| Compound | Symmetry | System | experimental value | Method | Remark | Result |
|---|---|---|---|---|---|---|
| In5P2AsSb2 | Cm | Se substituting for P, 1 in 6 | - | r2SCAN+D3(BJ)-ATM | doubtful | substitution energy 0.02 eV |
| Ag3 Au1 In2 Ni6 | P3m1 | - | - | DFT-PBEsol | - | calculated band gap 0.00 eV |
| Np1 O5 Se1 | - | nitrogen incorporated on the oxygen sublattice (site 3 of 3) in a sheet, 10% N | - | LDA+U | - | calculated gap between filled and empty levels 2.067 eV |
| (101̄0) Ga1 In2 Mg6 surface | P6̄2m | 6.9 Å film | - | DFT-PBEsol | doubtful: the k-mesh, or the interpolation on it, may be too coarse | density of states within about 0.2 eV of the Fermi level 0.281 states/eV per atom |
| Cs1 Se2 V1 | C2/c | - | - | DFT-r2SCAN | - | shortest distance between two atoms 2.395 Å |
| Ga3 Rh2 Ru1 | P3̄m1 | gold incorporated on the ruthenium sublattice, 16.7% Au | - | DFT-r2SCAN | - | lattice constant a 4.255 Å; lattice constant c 10.43 Å; mean distance from the doped site to its 8 nearest neighbours 2.709 Å; change in volume per atom 1.200 % |
| Pd3Pt3AlIn | C2/m | - | - | SevenNet-0 (machine-learned potential) | - | energy of formation -0.55 eV per atom |
| (112̄0) wurtzite MnTe surface | - | 4.4 Å film | - | optB86b-vdW | not the ground state; doubtful: it includes the strain energy of another functional's geometry | surface energy 0.45 J/m² |
| C2 Ta3 | R3̄c | - | - | DFT-PBEsol | without LO-TO splitting | top optical phonon 709 cm⁻¹ |
| Ag2 Se2 Sn1 Te1 | Cmc2₁ | - | - | PET-OMAD-S (machine-learned potential) | without LO-TO splitting | top optical phonon 230 cm⁻¹ |
| (100) Au2 Mg1 Sc2 surface | P4/mbm | 19.1 Å film | - | MS-B86bl | doubtful: the cells may differ in a second way, such as a distortion that only some of them made, so their differences needn't come from the stated change | density of states within about 0.2 eV of the Fermi level 0.705 states/eV per atom |
| (001) Ca1 Ir1 Mg2 surface | Cmcm | 12.0 Å film | - | r2SCAN+SOC | - | work function 3.37 eV |
| Pd6AuZn2 | Fmmm | - | - | DFT-r2SCAN | - | energy of formation -0.32 eV per atom |
| Mg4ScSe5 | I4/mmm | - | - | DFT-PBEsol | - | density of states within about 0.2 eV of the Fermi level 0.232 states/eV per atom |
| SrTiIr | P4/nmm | (100) surface, 8.6 Å film | - | DFT-PBEsol | - | surface energy 1.23 J/m² |
| C4 Hf2 Nb3 Ti3 | P3m1 | neutral hafnium vacancy (next to 6 Hf, 3 Nb and 3 Ti), 48-atom cell | - | DFT-PBEsol | - | density of states within about 0.4 eV of the Fermi level 0.637 states/eV per atom |
| Hf1 S3 | P2₁/m | gold incorporated on the sulfur sublattice (site 1 of 3), 1 in 24 | undoped Hf1 S3 (ZrSe3 type, P21/m): optical gap 2.8 eV (optical absorption) | HSE06+D3(BJ) | doubtful | calculated widest gap near the Fermi level 0.687 eV; net spin moment of the cell 0.000 μB; largest spin moment on one atom 0.000 μB |
| As1 Lu1 Pt1 | P6₃/mmc | nickel incorporated on the platinum sublattice, 1 in 12 | - | r2SCAN+rVV10 | - | density of states within about 0.4 eV of the Fermi level 0.245 states/eV per atom |
| Al4 Ba1 Ge4 Sr1 | Cmmm | - | - | DFT-HSE06 | - | calculated band gap 0.00 eV |
| Sr3Mg2 | P4/mmm | - | - | DFT-PBEsol | - | density of states within about 0.2 eV of the Fermi level 0.973 states/eV per atom; shear modulus (Hill average) 11.68 GPa; Young's modulus (Hill average) 28.84 GPa; elastic constant C11 27.71 GPa; elastic constant C12 13.36 GPa; elastic constant C13 13.40 GPa |
| Ag1 C2 N3 | Pnma | molybdenum incorporated on the silver sublattice, 1 in 8 | - | r2SCAN+rVV10 | doubtful: differences from other cells or methods may come from unequal k-meshes, smearings or other settings | largest spin moment on one atom 2.490 μB |
| Hf2Mo2C3 | C2/m | (110) surface, 9.0 Å film | - | r2SCAN+rVV10 | - | density of states within about 0.2 eV of the Fermi level 0.423 states/eV per atom |
| Au1 Cd1 K1 Se2 | P1̄ | barium incorporated on the potassium sublattice, 1 in 6 | - | PET-OMat-S (machine-learned potential) | doubtful: it relaxed to a cell whose proportions differ from the given one's by over 8% | substitution energy -1.10 eV |
| ScAuSnS2Se | Cmcm | Br substituting for Se, 1 in 6 | - | DFT-r2SCAN | doubtful | substitution energy 0.12 eV |
| Co2 Ni6 Pd1 | C2/m | neutral cobalt antisite on the palladium site, 36-atom cell | - | DFT-r2SCAN | - | density of states within about 0.4 eV of the Fermi level 1.013 states/eV per atom; spin polarisation near the Fermi level -72.24 %; net spin moment of the cell 35.76 μB; largest spin moment on one atom 2.045 μB |
| RhNi | I41/amd | (100) surface, 5.4 Å film | - | HSEsol | - | density of states within about 0.2 eV of the Fermi level 0.340 states/eV per atom; spin polarisation near the Fermi level -44.30 %; largest spin moment on one atom 1.188 μB |
| As4 Ga2 Mg1 Sn1 | I4̄2m | - | - | DFT-PBEsol | - | bulk modulus 60 GPa |
| (001) Al1 Sb2 Ti8 surface | C2/m | 12.7 Å film | - | DFT-HSE06 | - | density of states within about 0.2 eV of the Fermi level 0.672 states/eV per atom |
| Cu1 In1 Sn2 | P4/mmm | gallium incorporated on the indium sublattice, 25% Ga | - | PBEsol+SOC | doubtful: the k-mesh, or the interpolation on it, may be too coarse | density of states within about 0.4 eV of the Fermi level 0.413 states/eV per atom |
| bcc Fe | - | substitutional tantalum impurity, 12.5% Ta | - | WC | - | density of states within about 0.4 eV of the Fermi level 0.755 states/eV per atom; spin polarisation near the Fermi level 12.79 %; net spin moment of the cell 13.89 μB; largest spin moment on one atom 2.381 μB |
| ordered Mg₀.₇₅Cd₀.₂₅Se | P4̄3m | neutral cadmium vacancy, 32-atom cell | - | DFT-PBEsol | - | net spin moment of the cell 2 μB; largest spin moment on one atom 0.259 μB |
| Cu2 Ge1 Te4 Zn1 | I4̄2m | magnesium incorporated on the copper sublattice, 1 in 8 | - | rMS-RPBEl | doubtful: it includes the strain energy of another functional's geometry | substitution energy -0.99 eV |